LC-ωPBE-D3(BJ)/SMD//B3LYP-D4 gives aqueous Si–N cleavage of the Si(OH)₃-NHSi(OH)₃ cluster model of SiN_x with water as the reactant and NH₃ as the promoter (3 further explicit waters, etchant at 1 mol/L, associative path) (remark: this method missed its lab check; ωB97M-V's Si-N barriers are far below those from measured etch rates) a ΔG‡(25 °C, largest rise from reactants or any earlier minimum) of 54.8 kJ/mol and a log10 of the per-bond transition state theory rate in s⁻¹ at 25 °C in 1 M etchant of 3.2.
LAK on r²SCAN geometries predicts that an O atom (bonded to 1 In and 3 Zn; 3.96 Å from the defect) at interstitial H (charge -1; as a hydroxyl; nearest metals Zn at 2.3 Å, Zn at 2.4 Å, Zn at 2.5 Å, Zn at 2.5 Å and Zn at 2.5 Å) in amorphous In-Zn-O with In:Zn = 1:3 (remark: such values missed their lab check; a learned potential made the glass; it may ionize in a larger cell; metals trap two of the electrons, and in HSE06 such forms are almost never as stable as charge +1) has a ¹⁷O NMR quadrupolar coupling parameter C_Q of -2.44 MHz.
CCSD(T)//ωB97X-D3(BJ) predicts that NbBr₅ + SiH₂I₂ → NbBr₄I + SiH₂BrI (gas-phase ligand exchange) (remark: not checked against measurements) has an enthalpy of reaction at 298 K of -6.4 kJ/mol.
ωB97M-V//ωB97X-D3(BJ) predicts that the gas-phase dissociative ionization e⁻ + Pt(NH2)(acac) → Pt(acac) + NH2⁺ + 2 e⁻ (acac: acetylacetonato) (remark: not checked against measurements) has a minimum energy thermochemically required for the reaction at 0 K of 14.61 eV.
GGA-PBEsol predicts that Mo diffusion along the coincidence interface of Ru(0001) with N-terminated TiN(111) (matched at 16:13 surface cells, rotated by 13.9°, TiN strained by 0.3% and 0.3%) (remark: the same calculation in r2SCAN missed its lab check; an idealized interface) has a substitutional Mo energy relative to the most stable Mo site there of 0.00 eV and an energy difference between the substitutional Mo–vacancy pair on Ru sites and the most stable state of Mo there of 1.13 eV.
GGA-PBEsol gives Si_1 on monolayer MoSe₂ (remark: not checked against measurements; functionals disagree on its spin) an E_ads (vs. isolated atom, negative = bound) of -1.582 eV.
rev-vdW-DF2 predicts that the band of the antisymmetric Hf-Cl stretch of Cl bonded to Hf (2 modes per cell) at the reacting site after the step O-H* + HfCl4 → O-HfCl3* + HCl on α-quartz SiO₂(0001) with a geminal silanol density of 9.7 nm⁻² (1.4 nm² cell) (remark: such values missed their lab check in r2SCAN+rVV10; the product may have lower forms; less sure, as it couples to atoms that were held) has an intensity-weighted ⟨ν̃_harm⟩ of 360 cm⁻¹.
HSE gives a Ge vacancy near the interface of GeO2 on Ge(001) (3.5 Å into the Ge from interface 1, at a site bonded to 4 Ge) (remark: one site in one model; this method missed its lab check) an isotropic Ge-73 hyperfine coupling constant of the atom with the largest spin density, charge state -1 of -192.5 MHz.
r²SCAN on HSE06 geometries gives Cd on Ga's site next to P on N's site in wurtzite GaN [P63mc] (charge 0, spin 1/2, about Cs symmetry, nucleus: Ga with 4 N at 1.92 to 1.96 Å, 5.04 Å from the atom with the most spin, mean of 2 alike) (remark: rough, as it's sensitive to the k-mesh; the isotropic part lacks core polarization; in a test radical the isotropic part was over 25% off the all-electron value) a ⁶⁹Ga isotropic hyperfine coupling of -13.8 MHz and a ⁶⁹Ga anisotropic hyperfine parameter b (A∥ = a + 2b) of 2.02 MHz.
DD-RSH-CAM gives Ir on Dy's site in Dy2O3 [Ia-3] (on the 8a site with 6 O neighbours at a mean 2.28 Å) (remark: this charge state isn't settled) a dNN(Ir–O) at q = 0 of 2.12 angstrom, an Ir off-site displacement, q = 0 of 0.00 angstrom, a dNN(Ir–O) at q = -1 of 2.15 angstrom, an Ir off-site displacement, q = -1 of 0.00 angstrom, a dNN(Ir–O) at q = -3 of 1.97 angstrom and an Ir off-site displacement, q = -3 of 1.29 angstrom.
rev-vdW-DF2//r²SCAN+rVV10 gives the reaction SiH2Cl2(g) → SiH2Cl* + Cl* (dissociative adsorption; SiH2Cl goes to the Ge atom and Cl to the B atom) at the two atoms of one dimer (bare Ge and bare B) on otherwise H-covered Ge(001)-2×1 (2.56 nm² cell) (remark: r2SCAN+rVV10 missed its lab check on barriers; its electronic state is in doubt) a reverse barrier height Eb,rev of 1.33 eV.
r²SCAN on r²SCAN+rVV10 geometries predicts that a free-standing (101) slab of polar orthorhombic (Pca21) Hf₀.₅Zr₀.₅O₂ with 8 cation layers (polar axis c, Hf and Zr in alternate planes, with 1 × (O replaced by 2 F) on each face per 37 Å² cell) (remark: not checked against measurements; includes the effect of the field from its faces' net charge; the bare film is only metastable; it may have no barrier to the lower form; only metastable) has an energy of the exchange reaction between the bare film and HF, evolving H₂O, per O replaced by 2 F (negative if exothermic) of -3.292 eV.
r²SCAN predicts that heavily doped AlAs (F-43m) with 1.56% substitution of As by O ([O] = 3.4×10²⁰ cm⁻³) (periodic array of neutral dopants, at the undoped r2SCAN lattice, site symmetry 3m, no spin-orbit coupling) (remark: not checked against measurements) has a theoretical mean energy of the in-gap dopant band (minority spin, VBM = 0) of 1.76 eV, a theoretical bottom of the dopant-induced minority-spin band in the bandgap, referenced to the top of the valence band of 1.41 eV, a theoretical top of the minority-spin in-gap impurity band relative to the VBM of 1.88 eV, an in-gap impurity band (IB) occupancy for minority spin of 0.0 %, a degree of localisation on O of the minority-spin impurity band in the gap of 11 % and a weight of the minority-spin in-gap impurity band on the neighbors of O of 30 %.
PBEsol ΔSCF on r²SCAN+rVV10 geometries gives a surface Al atom (bonded to 3 O, and to O of the adsorbate; 0.3 Å above the adsorbate-free surface's top heavy atom) beside intact adsorbed COS on bare α-Al2O3(0001) (coverage 0.73 per nm²) (remark: its lab check passed, but had no case like this) a ΔBE(Al 2p3/2) vs. the substrate peak of 0.31 eV.
r²SCAN gives Sn on C's site next to a vacancy of C in C [Fd-3m] (net spin 1 μB at charge +1 and 2 μB at charge 0) (remark: from an extrapolated curve; such values missed their lab check) an E(q = +1, Req of q = 0) − E(q = +1, Req of q = +1) of 0.03 eV and a Huang–Rhys factor for lattice relaxation after the charge-state change 0 → +1, evaluated in charge state +1 of 0.19.
TASK on r²SCAN geometries gives GaP (F-43m) with 6.25% of the P atoms replaced by Te (1.5×10²¹ cm⁻³) (periodic array of neutral dopants, at the undoped r2SCAN lattice, no spin-orbit coupling) (remark: not checked against measurements) an EF − EC (rigid-band approximation, undoped host at the same electron concentration) of 0.314 eV and a DOS at the Fermi level in the rigid-band approximation (undoped host, same electron density) of 9.7e+21 per eV per cm³.
harmonic transition-state theory on r²SCAN+rVV10//rev-vdW-DF2 predicts that splitting of Rh(CH₂CHCH₂)(CO)₂* into Rh(CH₂CHCH₂)(CO)* and CO* on the (111) face of rhodium with preadsorbed hydrogen at 9.9 × 10¹⁴ cm⁻² (1.01 nm² cell) (remark: the same calculation in rev-vdW-DF2 missed its lab check on clean surfaces' barriers; the slab's lower magnetic state isn't used; may be too fast, as any rise to the separated fragments isn't counted) has a log10 of the forward rate constant in s⁻¹ at 200 °C of 10.8, a log10 of the forward rate constant in s⁻¹ at 300 °C of 11.1, a log10 of the forward rate constant in s⁻¹ at 400 °C of 11.3 and a common logarithm of the reaction probability per surface collision from the gas phase at 300 °C, layer blocking not included of 0.0.
ωB97M-V/C-PCM//B3LYP-D4 predicts that HF₂⁻-mediated Ga–N bond scission in the GaN model cluster Ga(OH)F(H₂O)-NHGa(OH)₂(H₂O) in water (3 further explicit waters, etchant at 1 mol/L, a path on which the metal first binds the new group) (remark: this method missed its lab check; includes the metal's uptake of water; the metal may hold too few waters; forms with a further bridge, which can be much lower, were left out) has a reactant-complex free energy at 25 °C, referenced to the free reactants of -0.2 kJ/mol, a Gibbs free energy of the first transition state (Ga-F bond formation) relative to the separated reactants at 25 °C of 10.1 kJ/mol, a Gibbs energy change at 25 °C from the separated reactants to the first intermediate (bond uncleaved, metal bearing a new group other than water) of -39.9 kJ/mol, a Gibbs free energy change ΔG on going from the separated reactants to the second TS (Ga–F bond formation) at 25 °C of -10.2 kJ/mol, a ΔG of the second intermediate vs. separated reactants (bond intact, new ligand other than H2O on the metal, 25 °C) of -47.5 kJ/mol and a G(TS3, Ga-N breaking + H transfer) − G(separated reactants) at 25 °C of 17.5 kJ/mol.
r²SCAN+rVV10 gives a neutral Mg atom on Ga's site in clean (2×2)-reconstructed GaAs(111)B surface (1.66 nm² cell) (remark: this method missed its lab check; may include the trapping of the dopant's carrier) an E_seg(6→2), negative = favourable of -0.06 eV and a segregation energy to the 4th atomic layer from the 6th (negative = energetically favored) of -0.08 eV.
DD-PBE0 gives interstitial O in amorphous In-Ga-Zn oxide (In:Ga:Zn = 1:3:2) (at a site where it rests at charge 0 as a peroxide ion, with O bonded to Ga at 1.88 Å, Zn at 2.05 Å, and O bonded to Zn at 2.13 Å, In at 2.21 Å) (remark: a learned potential made the glass; not checked against measurements, and a related check on crystals missed; a single hole may be bound too weakly; one site in one model; includes a lasting rearrangement of the glass) a correlation energy U of -0.88 eV.
HSE predicts that In on the P site in zincblende InP (charge 0, spin 1, about C3v symmetry, nucleus: P with 4 In at 2.53 to 2.56 Å, 4.34 Å from the atom with the most spin, mean of 3 alike) (remark: the isotropic part lacks core polarization) has an isotropic hfcc a(³¹P) of 11.4 MHz and an anisotropic part of the ³¹P hyperfine tensor, (A∥ − a_iso)/2 of 5.48 MHz.
r²SCAN+rVV10 on rescaled rev-vdW-DF2 geometries predicts that subsurface interstitial H under the N-terminated ε-TaN(10-11) surface (1.2 H atoms/nm², most stable site 2.15 to 4.3 Å deep) (remark: the same calculation in rev-vdW-DF2 missed its lab check on pure metals) has a reaction energy ΔE for 1/2 H₂(g) → absorbed H (ΔE < 0 exothermic) of 0.52 eV and a relative energy (on-surface hydrogen taken as zero) of 1.54 eV.
r²SCAN on r²SCAN+rVV10 geometries predicts that an F atom (bonded to Si of the surface) of reacted HF (split into F (on Si) and H (on Si)) on bare Si(111) reconstructed 2×2 with adatoms and rest atoms (coverage 0.65 per nm²) (remark: the real surface's full reconstruction is left out; other products may be lower) has a ground-state q_Bader(F) of -0.86 e, a F Bader charge (core-hole state, incl. hole charge) of -0.07 e and an increase in the adsorbate's Bader electron population with the core hole (an overestimate of the charge transfer) of 0.21.
HISS predicts that an O vacancy with extra NH, near the a-SiO₂/a-InGaZnO₄ interface (2.2 Å into the amorphous InGaZnO4 from interface 1) (remark: one site in one model; shallow levels aren't counted; the passivant doesn't stay bonded at the defect; the defect moves or rebonds away from this site; a nearby site is lower; a lower state of another sort isn't counted; includes a wider rearrangement of the stack; a more oxidized form may be more stable) has a stable charge state q at EF = EV (amorphous InGaZnO₄) of 6 e and a q at EF = E_CBM of amorphous InGaZnO₄ of 0.00 e.